Computed values

BPSG oxide with atomic ratios B/Si = 3/14 and P/Si = 2/14 (simulation cell Si28B6P4O75), reaction P-O + CH3OH → P-OCH3 + H-O of one molecule with one P-O bond, for one 1.58 Å P–O bond chosen for a low-energy transition state, attacked P bonded to 4 O, leaving O bonded to 1 P and 1 Si with a bond angle of 137° by transition-state theory on r2SCAN+rVV10 (remark: not checked against measurements; the glass is a bond-switching model; other bonds change too; the highest of 2 saddles; the H passes by way of another atom; rough, as the saddle's unstable mode wasn't resolved; a higher saddle may lie on the way; no tunnelling or back reaction) → log₁₀(k0/s⁻¹) at 25 °C, with the zero-point term absorbed into the prefactor k0 12.4, log₁₀(k0/s⁻¹) at 400 °C, with the zero-point term absorbed into the prefactor k0 12.1, log₁₀(k0/s⁻¹) at 900 °C, with the zero-point term absorbed into the prefactor k0 12.1
Hf2Si2O5N2 (amorphous), reaction Hf-N + H2 → Hf-H + H-N of one molecule with one Hf-N bond, for one representative 2.46 Å Hf–N bond, attacked Hf coordinated by 5 O and 3 N, leaving N by 1 Si and 3 Hf, at 94°, 94° and 127° to the breaking bond by transition-state theory on r2SCAN+rVV10 (remark: not checked against measurements; a learned potential made the glass; rough, as the saddle's unstable mode wasn't resolved; a higher saddle may lie on the way; no tunnelling or back reaction) → log₁₀(k0/s⁻¹) at 25 °C, with the zero-point term absorbed into the prefactor k0 12.0, log₁₀(k0/s⁻¹) at 400 °C, with the zero-point term absorbed into the prefactor k0 11.9, log₁₀(k0/s⁻¹) at 900 °C, with the zero-point term absorbed into the prefactor k0 11.8